{"compound": "amorphous HfO2 with 6.7 OH/nm²", "system": "reaction O-H* + HfCp(OMe)3 → O-Hf(C5H5)(OMe)2* + MeOH (HfCp(OMe)3 = (cyclopentadienyl)trimethoxohafnium) at a full inhibitor layer of aniline (bound by aniline + OH* → C6H6N* + H2O; 4.2 per nm²), less one molecule per cell,, A = 1.19 nm², P = 10 Pa", "method": "transition-state theory on optB88-vdW//r2SCAN+rVV10", "remark": "not checked against measurements; from a constrained structure, not a true saddle; one patch of a glass that a learned potential made; the top may be a constrained point on the way into the layer; with estimated vibrations", "log10[k(250 °C)/s⁻¹] for the adsorbed precursor state reacting": 2.4, "log10 of the reverse rate constant in s⁻¹ at 250 °C": 6.0, "base-10 logarithm of the reactive sticking coefficient, 250 °C": -5.3}
{"compound": "clean (100) surface of TiN", "system": "reaction SiC3H9* + Cl* → SiC2H6Cl* + CH3* at a full inhibitor layer of chlorotrimethylsilane (bound by SiMe3Cl → SiC3H9* + Cl*; 2.2 per nm²), 1.78 nm² of surface per supercell", "method": "rev-vdW-DF2//r2SCAN+rVV10", "remark": "r2SCAN+rVV10 missed its lab check on layers' densities and losses; the products may lie far above their lowest places", "reaction energy before product desorption [eV]": 0.53}
{"compound": "Ru(0001) with a (2×2) overlayer of 0.25 ML O in hcp hollow sites", "system": "reaction HfCl4 → HfCl3* + Cl* at a full inhibitor layer of aniline (bound by aniline → C6H6N* + ½ H2; 4.0 per nm²), less one molecule per cell,, 1.76 nm² of surface per supercell", "method": "r2SCAN+rVV10", "remark": "not checked against measurements", "energy of the adsorbed products relative to the separated reactants [eV]": -2.72}
{"compound": "amorphous SiO2 with 4.1 OH/nm²", "system": "reaction O-H* + RuCpEt(CO)2 → O-Ru(C5H5)(CO)2* + C2H6 (RuCpEt(CO)2 = dicarbonyl(cyclopentadienyl)(ethyl)ruthenium) at a full inhibitor layer of bis(dimethylamino)dimethylsilane (bound by SiMe2(NMe2)2 + H* → SiC4H12N* + C2H7N; 2.1 per nm²), less one molecule per cell,, 1.45 nm² of surface per supercell", "method": "ωB97M-V//r2SCAN+rVV10", "remark": "not checked against measurements; one patch of a glass that a learned potential made; the reference layer relaxed to a lower form; the slab has a lower form", "transition-state energy relative to the separated reactants [eV]": 1.01, "activation barrier from the adsorbed state [eV]": 1.85, "shift of the transition-state energy by the inhibitor, inhibited less uninhibited surface, each at its best site [eV]": 0.95, "energy of the adsorbed products relative to the separated reactants [eV]": -0.83, "energy of the separated products relative to the separated reactants [eV]": -0.58}
{"compound": "clean W(110)", "system": "reaction Si(OH)(OtBu)3 → Si(OH)(OtBu)2* + OtBu* (Si(OH)(OtBu)3 = tris(tert-butoxy)(hydroxy)silane) at a full inhibitor layer of aniline (bound by aniline → C6H6N* + ½ H2; 2.7 per nm²), 1.48 nm² of surface per supercell", "method": "rev-vdW-DF2//r2SCAN+rVV10", "remark": "not checked against measurements; from a constrained structure, not a true saddle", "transition-state energy relative to the separated reactants [eV]": 5.18, "activation barrier from the adsorbed state [eV]": 6.13, "shift of the transition-state energy by the inhibitor, inhibited less uninhibited surface, each at its best site [eV]": 6.67}